Simulation summary

Ta₃NbAu₈ (#71) by PET-OMat-S (machine-learned potential) => volume 17 Å³/atom
LiSnBr₃ (#11) by DFT (r2SCAN) => volume 32 Å³/atom
BaZnSe₂ (#84) by DFT (LDA) => volume 33 Å³/atom
CsLi₅Bi₂ (#156) by DFT (PBEsol) => volume 28 Å³/atom